| compound | space group | experiment | functional | E<sub>form</sub> [eV per atom] |
|---|---|---|---|---|
| Cs3RbKI5 | P4mm | - | r²SCAN+rVV10 | -1.75 |
| ZnAs<sub>2</sub>O<sub>3</sub>Cl<sub>2</sub> | Pnma, #62 | - | r²SCAN+D4 | -1.33 |
| MoO<sub>3</sub> (molybdenum(VI) oxide) | P4/nmm, #129 | MoO3 (orthorhombic, Pnma): formation enthalpy = -745 kJ/mol, or -1.93 eV/atom (298 K) | r²SCAN+D4 | -2.06 |
| KSn<sub>2</sub>F<sub>5</sub> (potassium pentafluorodistannate(II)) | P3, #143 | - | r²SCAN | -2.60 |
| Na3CuOTe | I4mm | - | r²SCAN | -1.00 |
| CsBiCdSeS<sub>2</sub> | Cmcm, #63 | - | r²SCAN+rVV10 | -0.85 |
| CsGaO2 | Ima2 | - | r²SCAN | -1.98 |
| Ba<sub>4</sub>Al<sub>4</sub>Si<sub>4</sub>H<sub>3</sub> | P3m1, #156 | - | r²SCAN | -0.52 |